DFT results

According to PBEsol ΔSCF on r²SCAN geometries, a Cl–vacancy defect pair (ClO–VAl) in corundum (Al2O3) (charge -2, atom: Al with 5 O at 1.77 to 2.08 Å and 1 Cl at 2.25 Å, 2.2 Å from the defect) (remark: such values missed their lab check, which had only other elements) has an Al 2p core-level shift relative to the perfect crystal of -0.76 eV.